[DFT (r2SCAN)] Ag5Al2 (Immm): resistivity times mean free path along worst axis = 13.5 ×10⁻¹⁶ Ω m²
[DFT (r2SCAN)] ScRu₄Ga₃ (Pmmm): resistivity times mean free path along worst axis = 22.7 ×10⁻¹⁶ Ω m², spin polarisation of current = 7 %
[r2SCAN+rVV10] Ba2PtBi5 (I4mm): resistivity times mean free path along worst axis = 35.6 ×10⁻¹⁶ Ω m²
[r2SCAN+U] Pu2I5 (C2/c): resistivity times mean free path along worst axis = 583 ×10⁻¹⁶ Ω m², spin polarisation of current = 100 %
[DFT (r2SCAN)] CaPt5Sn2 (Immm): resistivity times mean free path along worst axis = 41.7 ×10⁻¹⁶ Ω m²
[DFT (r2SCAN)] Mg₄In₂Ga (Cmcm): resistivity times mean free path along worst axis = 15.2 ×10⁻¹⁶ Ω m²
[DFT (r2SCAN)] PtAu₅ (Cmmm): resistivity times mean free path along worst axis = 10.4 ×10⁻¹⁶ Ω m²
[DFT (r2SCAN)] CaRuSn2 (Cmcm): resistivity times mean free path along worst axis = 31.6 ×10⁻¹⁶ Ω m²